Calculated properties

When the coincidence interface of Ir(111) with TiN(001) (matched at 16:11 surface cells, rotated by 4.3°, TiN strained by 3.6% and 0.3%) is calculated with DFT-r2SCAN (remark: an idealized interface; the partner is strained, as a thick film wouldn't be; a lower structure may exist), the lowest formation energy of an interfacial Ir vacancy (against bulk Ir) is 1.14 eV and the lowest formation energy of an interfacial Ir interstitial (against bulk Ir) is 4.07 eV.